Calculated properties

When the neutral tin self-interstitial (Sn$_{i}$) in V$_{2}$SnO$_{6}$ (P-31m, No. 162) (27-atom simulation cell, with respect to the elemental phases) is calculated with r²SCAN+rVV10 (remark: doubtful: it includes the strain energy of another functional's geometry), the formation enthalpy is 4.62 eV.
We ran LAK on a neutral Pd-on-Mg antisite in MgPd2Ga (Fm-3m) (32-atom cell, from the pure elements) (remark: doubtful: it includes the strain energy of another functional's geometry) and found that its formation enthalpy is 0.68 eV.
We ran TM on a neutral selenium antisite on the tellurium site (Se$_{Te}$) in Ta$_{4}$CuTe$_{4}$Se$_{4}$ (F-43m, No. 216) (52-atom simulation cell, with respect to the elemental phases) (remark: doubtful: it includes the strain energy of another functional's geometry) and found that its formation enthalpy is -0.22 eV.
We ran optB86b-vdW on a neutral silicon antisite on the tin site (Si$_{Sn}$) in ordered Si$_{0.5}$Ge$_{0.375}$Sn$_{0.125}$ (Amm2, No. 38) (32-atom simulation cell, with respect to the elemental phases) (remark: doubtful: it includes the strain energy of another functional's geometry) and found that its formation enthalpy is -0.72 eV.
We ran r2SCAN on a neutral germanium monovacancy (V$_{Ge}$) in Zr$_{3}$Ge$_{2}$SiN$_{8}$ (Imm2, No. 44) (28-atom simulation cell, with respect to the elemental phases) (remark: doubtful: the cell, or its vacuum, may be too small for this result) and found that its formation enthalpy is 3.02 eV.
When a neutral Fe vacancy (next to 4 Fe, 6 Ni and 2 Pt) in Fe6PtNi5 (Cmmm) (36-atom cell, from the pure elements) is calculated with MACE-MPA-0 (machine-learned potential), the formation enthalpy is 1.45 eV.
We ran r2SCAN on a neutral zirconium antisite on the hafnium site (Zr$_{Hf}$) (13-fold site) in ordered Hf$_{1.5}$Zr$_{0.5}$Rh (P4/mmm, No. 123) (24-atom simulation cell, with respect to the elemental phases) and found that its formation enthalpy is 0.03 eV.
When a neutral Ag interstitial in AuAg5Te8 (I-4) (28-atom cell, from the pure elements) is calculated with r²SCAN+SOC (remark: doubtful: it includes the strain energy of another functional's geometry), the formation enthalpy is 0.29 eV.